Sr3FeMoO7 (I4mm) / r²SCAN+U / bulk modulus B 129 GPa
Sc3Zr2Co2 (C2/m, #12) / DFT-r2SCAN / bulk modulus B 81 GPa